Calculated properties

formula; system; method; remark; Bader charge on As in the ground state [e]; Bader charge on core-ionised As, counting the hole's positive charge [e]
bare, unpassivated (110) GaAs; "surface As atom (bonded to 3 Ga, and to Sn of the adsorbate; 0.4 Å below the adsorbate-free surface's top heavy atom) beside intact adsorbed Sn(NMe2)4, surface coverage 0.74 nm⁻²"; r²SCAN on r²SCAN+rVV10 geometries; partly dissociated, with a bond stretched by over 18%; -0.77; -0.81